Computed values

Nb2Se(001) deposited on rhombohedral Al2O3(01-12) was studied in r²SCAN+rVV10 with HSE06 band edges (remark: this method failed a lab check: a barrier's change between two metals on one substrate), where its n-type SBH equals 3.51 eV and its p-type SBH equals 4.68 eV.